Calculated properties

Calculations on gaseous [ZnF2]2 (name: zinc difluoride dimer) with G0W0@ωB97X-D3(BJ)//ωB97X-D3(BJ) (remark: not checked against measurements) yield a binding energy of occupied level 2 (counted from the highest, with levels of like energy grouped) of 13.8 eV, a binding energy of occupied level 3 (counted from the highest, with levels of like energy grouped) of 14.3 eV, a binding energy of occupied level 4 (counted from the highest, with levels of like energy grouped) of 14.6 eV, a binding energy of occupied level 5 (counted from the highest, with levels of like energy grouped) of 14.9 eV, a binding energy of occupied level 6 (counted from the highest, with levels of like energy grouped) of 15.5 eV and a binding energy of occupied level 7 (counted from the highest, with levels of like energy grouped) of 15.8 eV. Calculations on gaseous InCl2(dmp) (name: dichloro(3-dimethylaminopropyl)indium) with G0W0@ωB97X-D3(BJ)//ωB97X-D3(BJ) (remark: not checked against measurements) yield a binding energy of occupied level 2 (counted from the highest, with levels of like energy grouped) of 10.6 eV, a binding energy of occupied level 3 (counted from the highest, with levels of like energy grouped) of 10.6 eV, a binding energy of occupied level 4 (counted from the highest, with levels of like energy grouped) of 11.2 eV, a binding energy of occupied level 5 (counted from the highest, with levels of like energy grouped) of 11.4 eV, a binding energy of occupied level 6 (counted from the highest, with levels of like energy grouped) of 12.7 eV and a binding energy of occupied level 7 (counted from the highest, with levels of like energy grouped) of 12.8 eV. Calculations on gaseous Zn(GeH3)Cl (name: chloro(germyl)zinc) with G0W0@ωB97X-D3(BJ)//ωB97X-D3(BJ) (remark: not checked against measurements) yield a binding energy of occupied level 2 (counted from the highest, with levels of like energy grouped) of 11.4 eV, a binding energy of occupied level 3 (counted from the highest, with levels of like energy grouped) of 12.5 eV, a binding energy of occupied level 4 (counted from the highest, with levels of like energy grouped) of 13.0 eV, a binding energy of occupied level 5 (counted from the highest, with levels of like energy grouped) of 17.6 eV, a binding energy of occupied level 6 (counted from the highest, with levels of like energy grouped) of 18.0 eV and a binding energy of occupied level 7 (counted from the highest, with levels of like energy grouped) of 18.7 eV. Calculations on gaseous InFBr2 (name: dibromofluoroindium) with G0W0@ωB97X-D3(BJ)//ωB97X-D3(BJ) (remark: not checked against measurements) yield a binding energy of occupied level 2 (counted from the highest, with levels of like energy grouped) of 11.5 eV, a binding energy of occupied level 3 (counted from the highest, with levels of like energy grouped) of 11.8 eV, a binding energy of occupied level 4 (counted from the highest, with levels of like energy grouped) of 12.3 eV, a binding energy of occupied level 5 (counted from the highest, with levels of like energy grouped) of 13.5 eV, a binding energy of occupied level 6 (counted from the highest, with levels of like energy grouped) of 14.0 eV and a binding energy of occupied level 7 (counted from the highest, with levels of like energy grouped) of 14.1 eV. Calculations on gaseous MgH(tBu) (name: (tert-butyl)hydridomagnesium) with G0W0@ωB97X-D3(BJ)//ωB97X-D3(BJ) (remark: not checked against measurements) yield a binding energy of occupied level 2 (counted from the highest, with levels of like energy grouped) of 10.6 eV, a binding energy of occupied level 3 (counted from the highest, with levels of like energy grouped) of 11.4 eV, a binding energy of occupied level 4 (counted from the highest, with levels of like energy grouped) of 13.0 eV, a binding energy of occupied level 5 (counted from the highest, with levels of like energy grouped) of 13.4 eV, a binding energy of occupied level 6 (counted from the highest, with levels of like energy grouped) of 14.8 eV and a binding energy of occupied level 7 (counted from the highest, with levels of like energy grouped) of 15.2 eV. With G0W0@ωB97X-D3(BJ)//ωB97X-D3(BJ), we obtain for gaseous AlH3(thf) (name: trihydrido(tetrahydrofuran)aluminium) (remark: not checked against measurements) a binding energy of occupied level 2 (counted from the highest, with levels of like energy grouped) of 11.9 eV, a binding energy of occupied level 3 (counted from the highest, with levels of like energy grouped) of 12.7 eV, a binding energy of occupied level 4 (counted from the highest, with levels of like energy grouped) of 13.0 eV, a binding energy of occupied level 5 (counted from the highest, with levels of like energy grouped) of 13.5 eV, a binding energy of occupied level 6 (counted from the highest, with levels of like energy grouped) of 14.6 eV and a binding energy of occupied level 7 (counted from the highest, with levels of like energy grouped) of 15.3 eV. Calculations on gaseous Mg(NH2)(OiPr) (name: amido(isopropoxo)magnesium) with G0W0@ωB97X-D3(BJ)//ωB97X-D3(BJ) (remark: not checked against measurements) yield a binding energy of occupied level 2 (counted from the highest, with levels of like energy grouped) of 9.6 eV, a binding energy of occupied level 3 (counted from the highest, with levels of like energy grouped) of 12.5 eV, a binding energy of occupied level 4 (counted from the highest, with levels of like energy grouped) of 12.5 eV, a binding energy of occupied level 5 (counted from the highest, with levels of like energy grouped) of 13.3 eV, a binding energy of occupied level 6 (counted from the highest, with levels of like energy grouped) of 13.5 eV and a binding energy of occupied level 7 (counted from the highest, with levels of like energy grouped) of 14.4 eV. Calculations on gaseous Mg(OH)(dmap) (name: (1-dimethylamino-2-propoxo)(hydroxo)magnesium) with G0W0@ωB97X-D3(BJ)//ωB97X-D3(BJ) (remark: not checked against measurements) yield a binding energy of occupied level 2 (counted from the highest, with levels of like energy grouped) of 9.4 eV, a binding energy of occupied level 3 (counted from the highest, with levels of like energy grouped) of 10.3 eV, a binding energy of occupied level 4 (counted from the highest, with levels of like energy grouped) of 10.7 eV, a binding energy of occupied level 5 (counted from the highest, with levels of like energy grouped) of 12.5 eV, a binding energy of occupied level 6 (counted from the highest, with levels of like energy grouped) of 12.7 eV and a binding energy of occupied level 7 (counted from the highest, with levels of like energy grouped) of 12.9 eV. Calculations on gaseous Ga(OSiH3) (name: (siloxo)gallium) with G0W0@ωB97X-D3(BJ)//ωB97X-D3(BJ) (remark: not checked against measurements) yield a binding energy of occupied level 2 (counted from the highest, with levels of like energy grouped) of 11.1 eV, a binding energy of occupied level 3 (counted from the highest, with levels of like energy grouped) of 13.2 eV, a binding energy of occupied level 4 (counted from the highest, with levels of like energy grouped) of 15.0 eV, a binding energy of occupied level 5 (counted from the highest, with levels of like energy grouped) of 18.0 eV, a binding energy of occupied level 6 (counted from the highest, with levels of like energy grouped) of 26.4 eV and a binding energy of occupied level 7 (counted from the highest, with levels of like energy grouped) of 29.6 eV. Calculations on gaseous GaCl3(PMe3) (name: trichloro(trimethylphosphine)gallium) with G0W0@ωB97X-D3(BJ)//ωB97X-D3(BJ) (remark: not checked against measurements) yield a binding energy of occupied level 2 (counted from the highest, with levels of like energy grouped) of 10.8 eV, a binding energy of occupied level 3 (counted from the highest, with levels of like energy grouped) of 11.0 eV, a binding energy of occupied level 4 (counted from the highest, with levels of like energy grouped) of 11.2 eV, a binding energy of occupied level 5 (counted from the highest, with levels of like energy grouped) of 12.2 eV, a binding energy of occupied level 6 (counted from the highest, with levels of like energy grouped) of 12.4 eV and a binding energy of occupied level 7 (counted from the highest, with levels of like energy grouped) of 13.4 eV. With G0W0@ωB97X-D3(BJ)//ωB97X-D3(BJ), we obtain for gaseous MgF(OH) (name: fluoro(hydroxo)magnesium) (remark: not checked against measurements) a binding energy of occupied level 2 (counted from the highest, with levels of like energy grouped) of 13.5 eV, a binding energy of occupied level 3 (counted from the highest, with levels of like energy grouped) of 14.2 eV, a binding energy of occupied level 4 (counted from the highest, with levels of like energy grouped) of 16.6 eV, a binding energy of occupied level 5 (counted from the highest, with levels of like energy grouped) of 29.7 eV and a binding energy of occupied level 6 (counted from the highest, with levels of like energy grouped) of 34.4 eV. With G0W0@ωB97X-D3(BJ)//ωB97X-D3(BJ), we obtain for gaseous GaBr3(NHMe2) (name: tribromo(dimethylamine)gallium) (remark: not checked against measurements) a binding energy of occupied level 2 (counted from the highest, with levels of like energy grouped) of 10.3 eV, a binding energy of occupied level 3 (counted from the highest, with levels of like energy grouped) of 10.6 eV, a binding energy of occupied level 4 (counted from the highest, with levels of like energy grouped) of 10.7 eV, a binding energy of occupied level 5 (counted from the highest, with levels of like energy grouped) of 11.9 eV, a binding energy of occupied level 6 (counted from the highest, with levels of like energy grouped) of 12.3 eV and a binding energy of occupied level 7 (counted from the highest, with levels of like energy grouped) of 14.7 eV. With G0W0@ωB97X-D3(BJ)//ωB97X-D3(BJ), we obtain for gaseous GaH2Me (name: dihydrido(methyl)gallium) (remark: not checked against measurements) a binding energy of occupied level 2 (counted from the highest, with levels of like energy grouped) of 11.0 eV, a binding energy of occupied level 3 (counted from the highest, with levels of like energy grouped) of 14.2 eV, a binding energy of occupied level 4 (counted from the highest, with levels of like energy grouped) of 15.1 eV, a binding energy of occupied level 5 (counted from the highest, with levels of like energy grouped) of 22.2 eV and a binding energy of occupied level 6 (counted from the highest, with levels of like energy grouped) of 26.2 eV. With G0W0@ωB97X-D3(BJ)//ωB97X-D3(BJ), we obtain for gaseous GaCl(NH3) (name: amminechlorogallium) (remark: not checked against measurements) a binding energy of occupied level 2 (counted from the highest, with levels of like energy grouped) of 10.5 eV, a binding energy of occupied level 3 (counted from the highest, with levels of like energy grouped) of 10.6 eV, a binding energy of occupied level 4 (counted from the highest, with levels of like energy grouped) of 11.8 eV, a binding energy of occupied level 5 (counted from the highest, with levels of like energy grouped) of 13.9 eV, a binding energy of occupied level 6 (counted from the highest, with levels of like energy grouped) of 17.6 eV and a binding energy of occupied level 7 (counted from the highest, with levels of like energy grouped) of 23.4 eV. With G0W0@ωB97X-D3(BJ)//ωB97X-D3(BJ), we obtain for gaseous Pb(OH)2 (name: dihydroxolead) (remark: not checked against measurements) a binding energy of occupied level 2 (counted from the highest, with levels of like energy grouped) of 10.5 eV, a binding energy of occupied level 3 (counted from the highest, with levels of like energy grouped) of 11.2 eV, a binding energy of occupied level 4 (counted from the highest, with levels of like energy grouped) of 13.6 eV, a binding energy of occupied level 5 (counted from the highest, with levels of like energy grouped) of 15.3 eV, a binding energy of occupied level 6 (counted from the highest, with levels of like energy grouped) of 17.2 eV and a binding energy of occupied level 7 (counted from the highest, with levels of like energy grouped) of 29.2 eV. With G0W0@ωB97X-D3(BJ)//ωB97X-D3(BJ), we obtain for gaseous AlMe2(NSi2H6) (name: (disilylamido)dimethylaluminium) (remark: not checked against measurements) a binding energy of occupied level 2 (counted from the highest, with levels of like energy grouped) of 10.4 eV, a binding energy of occupied level 3 (counted from the highest, with levels of like energy grouped) of 11.3 eV, a binding energy of occupied level 4 (counted from the highest, with levels of like energy grouped) of 11.9 eV, a binding energy of occupied level 5 (counted from the highest, with levels of like energy grouped) of 12.4 eV, a binding energy of occupied level 6 (counted from the highest, with levels of like energy grouped) of 12.6 eV and a binding energy of occupied level 7 (counted from the highest, with levels of like energy grouped) of 13.2 eV.